Calculated properties

According to PBEsol, rhombohedral ZrBr (space group R-3m) (remark: doubtful: it includes the strain energy of another functional's geometry) has a heat of formation of -1.17 eV per atom.